Computed values

Compound	Space group	Method	Result
tetragonal Y2AlGe2	No. 127	r2SCAN	volume 21.1 Å³/atom
rhombohedral HgSn(BO3)2	No. 148	r2SCAN	volume 11.1 Å³/atom
celestine (SrSO4)	No. 62	HSE06	calculated band gap 8.21 eV
trigonal Na2Ca2N	No. 164	optB86b-vdW	volume 28.1 Å³/atom